Simulation summary

[r2SCAN ΔSCF on r2SCAN+rVV10 geometries] clean monoclinic HfO2(-111) slab, N atom (bonded to 2 C, and to Hf of the surface) of intact adsorbed pyridine, adsorption density 0.76 nm⁻² (remark: its lab check passed, but had no case like this): nitrogen 1s ionisation energy referred to the adsorbate-free surface's vacuum level after calibration against a single measured line = 405.30 eV
[PBE0-D3(BJ)//ωB97X-D3(BJ)] gas-phase dissociative ionization e⁻ + TaCl4(dmp) → TaCl4⁺ + dmp + 2 e⁻, dmp: 3-dimethylaminopropyl (remark: not checked against measurements): thermochemical threshold at 0 K = 10.25 eV